| Compound | Space group | System | Theory | Remark | Result | experimental value |
|---|---|---|---|---|---|---|
| Al5PdCo4 | P4/mmm, #123 | (101) surface, 5.5 Å film | LDA+SOC | - | work function 4.40 eV | - |
| Bi2Zn2Ba | P-3m1, #164 | (10-11) surface, 7.2 Å film | DFT (PBEsol) | - | work function 3.81 eV | - |
| η-Ni3Ti | P6_3/mmc, #194 | - | DFT (r2SCAN) | - | lattice constant a 5.056 Å; lattice constant c 8.242 Å; density 8.152 g/cm³; mean distance to the nearest neighbour 2.489 Å; shortest distance between two atoms 2.442 Å | a = 5.109, c = 8.299 Å (η (hexagonal)) |
| Zr2Hf4CO2 | C2/m, #12 | - | DFT (r2SCAN) | - | formation energy -1.50 eV per atom | - |
| Sn5MgTe6 | C2/m, #12 | (010) surface, 13.2 Å film | vdW-DF3-opt1 | - | electron affinity 4.20 eV | - |
| Al2Ga2Mn3 | C2/m, #12 | (100) surface, 12.1 Å film | DFT (r2SCAN) | - | surface energy 1.53 J/m² | - |
| Cd6Zn2SSe7 | P3m1 | - | hybrid DFT (HSE06) | - | computed widest gap near the Fermi level 1.606 eV; computed gap between filled and empty levels 1.606 eV | - |
| NiNb3Se6 | P6_322, #182 | point defect Ga_{Ni}, 1 in 4 | DFT (r2SCAN) | not the ground state | density of states within about 0.4 eV of the Fermi level 0.493 states/eV per atom; spin polarisation near the Fermi level 6.85 %; net spin moment of the cell 4.562 μB; largest spin moment on one atom 1.139 μB | - |
| SnZnRh | F-43m, #216 | (110) surface, 6.4 Å film | DFT (PBEsol) | - | surface energy 1.19 J/m² | - |
| PtSrBaGe | R3m, #160 | (11-20) surface, 4.4 Å film | HSE12s | doubtful | density of states within about 0.2 eV of the Fermi level 0.831 states/eV per atom | - |
| Be2Hf | P6/mmm | Nb substituting for Hf, 1 in 12 | DFT (PBEsol) | - | density of states within about 0.4 eV of the Fermi level 0.558 states/eV per atom | - |
| Zn4Hg4SeSTe6 | P1, #1 | - | PBEsol+D3(BJ) | doubtful: it includes the strain energy of another functional's geometry | energy of mixing from Hg2Zn2STe3 and Hg2Zn2SeTe3 in the Cm structure -0.316 meV/atom | - |
| ZnPt4La | F-43m, #216 | point defect N_{i}^0, 24-atom cell | HISS | - | density of states within about 0.4 eV of the Fermi level 0.313 states/eV per atom | - |
| WCa2O5 | C2, #5 | (001) surface, 16.1 Å film | BEEF-vdW | - | electron affinity 2.06 eV | - |
| RhScSr3O6 | R-3c, #167 | - | B3LYP | - | computed widest gap near the Fermi level 4.510 eV; computed gap between filled and empty levels 4.510 eV | - |
| Na2ZnPH | P21/m | (100) surface, 6.0 Å film | HISS | - | computed smallest direct gap 1.614 eV | - |